Computed values

(001)-oriented polar orthorhombic Hf0.5Zr0.5O2 film (space group Pca2_1) between two short-circuited RuAl(110) electrodes, 8 cation planes thick, ordered alloy, CsCl-type RuAl strained to fit the film, abrupt single-domain model, polarization counted from cubic fluorite, with 1 O added for each outermost cation at its top interface, polarized toward the top interface; r2SCAN+rVV10 (remark: not checked against measurements); film-center-to-bulk ratio of out-of-plane polarization: 98 %
short-circuited TiC(111)/Zn0.67Mg0.33O(0001)/TiC(111) capacitor with a wurtzite film and Ti-terminated electrodes, 8 cation planes across the film, ordered cation sublattice with zigzag chains of the minority species, film's in-plane lattice imposed on NaCl-type TiC, no domain walls; r2SCAN+rVV10 (remark: not checked against measurements; the electrode is strained by up to 6.1%; an interface reacted; carriers spilled into the film in r2SCAN+rVV10, so barriers and fields reflect a pinned band edge, not the interface); film-center-to-bulk ratio of out-of-plane polarization: 104 %
short-circuited ZrN(111)/ZnO(0001)/ZrN(111) capacitor with a wurtzite film and N-terminated electrodes, single-domain film of 8 cation layers, sharp interfaces, rocksalt ZrN electrodes strained to the film lattice; r2SCAN+rVV10 (remark: not checked against measurements; carriers spilled into the film in r2SCAN+rVV10, so barriers and fields reflect a pinned band edge, not the interface); film-center-to-bulk ratio of out-of-plane polarization: 95 %
a shorted capacitor of wurtzite Al0.67Sc0.33N (0001) between Pt(111) electrodes, 8 cation planes thick, ordered alloy with zigzag chains of the rarer cation, fcc Pt strained to fit the film, abrupt single-domain model, with Sc in place of all the outermost cations at its top interface, polarized away from the top interface; r2SCAN+rVV10 (remark: not checked against measurements); film-center-to-bulk ratio of out-of-plane polarization: 98 %